Calculated properties

## In2Sb2TeS3Se2 (Pm)
r2SCAN+D3(BJ) results
remark: doubtful: the cell and its end members may not have kept one structure
enthalpy of mixing ΔH_mix from the P21/m end members InSbS₂Se and InSbTe₂Se: 42.77 meV atom⁻¹

## InSbTeSSe (Pm)
PBEsol+D3(BJ) results
remark: doubtful: it includes the strain energy of another functional's geometry
enthalpy of mixing ΔH_mix from the P21/m end members InSbS₂Se and InSbTe₂Se: 62.68 meV atom⁻¹